Calculated properties

ordered Ba0.5Sr0.5Hf0.5Zr0.5O3 [F-43m]; HSE06@PBE; calculated minimum vertical band gap: 5.291 eV
Al4TeSeS2 [P3m1], +1.5% uniaxial strain along [1-100]; HSE06+D3(BJ); calculated minimum vertical band gap: 1.813 eV
SnSiO4 [P21], at 2.5 GPa; HSE06@PBE; calculated minimum vertical band gap: 4.459 eV
KNaTiO3 [C2/c], +1.5% uniaxial strain along [010]; GLLB-SC; calculated minimum vertical band gap: 6.151 eV